## SrNi2Al (R-3m)
PET-OMat-S (machine-learned potential) results
K0: 60 GPa

## HgTl₂PbCl₄ (C2/m), -1% biaxial strain in the (100) plane
SevenNet-l3i5 (machine-learned potential) results
remark: doubtful: it relaxed to a cell whose proportions differ from the given one's by over 8%
cell volume per atom: 34.4 A^3/atom

## CrNi₅ (P4/mmm)
AM05 results
net magnetization: 0.34 μB/atom

## CsYIn2Br6 (R3)
HSE results
K0: 11 GPa

## Cs2AlVTe4 (C2)
GGA-PBEsol results
vL (polycrystal): 2.044 km s⁻¹
aggregate shear-wave velocity VS: 1.104 km s⁻¹
Debye temperature from elastic constants: 108.2 K

## MnRh₂Ga (Fm3̄m), +1.5% uniaxial strain along [001]
LDA results
cell volume per atom: 13.0 A^3/atom

## Au3Cu (Pm-3m), -4.5% uniaxial strain along [111], other dimensions held
WC results
E_strain: 26.91 meV per atom
uniaxial normal stress (compression negative): -13.08 GPa

## Li4Sr3SnPbN6 (Cm)
r²SCAN results
remark: without LO-TO splitting
highest Γ-point phonon frequency: 682 1/cm